Calculated properties

HSE12 gives ZnBr2 (zinc bromide) (space group I-42d) a calculated bandgap of 5.02 eV.

HSE06 hybrid DFT gives ZnInAl10 (space group C2/m) a calculated bandgap of 0.00 eV.

HSE06 hybrid DFT predicts that the (0001) surface of ScPd3Au3 (space group R-3) (9.3 Å film) has a calculated bandgap of 0.00 eV.

HSE06 hybrid DFT predicts that Fe4As4SbP3 (space group Cm) has a calculated bandgap of 1.30 eV.

HSE06 hybrid DFT predicts that a (10-10)-oriented surface of Ti6PtTe2 (space group P-62m) (12.5 Å film) has a calculated bandgap of 0.00 eV.

HSE06 hybrid DFT predicts that a (001) film of Ca8Mg2Rh (about 13 Å thick (on the ordered crystal's own axes)) has a calculated bandgap of 0.00 eV.

MVS gives a (100)-oriented surface of MgIr8 (space group I4/mmm) (8.2 Å film) a calculated bandgap of 0.00 eV.

HSE06 hybrid DFT predicts that BaLaZn2Si2 (space group P-3m1) has a calculated bandgap of 0.00 eV.

TM predicts that a (100) film of SrPd2Si2 (about 8 Å thick, with Zn for the outermost Pd) has a calculated bandgap of 0.00 eV.

r2SCAN+rVV10 gives Ba2CrO3F (space group P4/nmm) a calculated bandgap of 1.55 eV.

HSE06 hybrid DFT predicts that a (11-20)-oriented surface of Mg2Pd4AuBi (space group R-3m) (11.3 Å film) has a calculated bandgap of 0.00 eV.

DFT-LDA gives Mg2ZnHgSe2Te2 (space group Amm2) a calculated bandgap of 0.69 eV.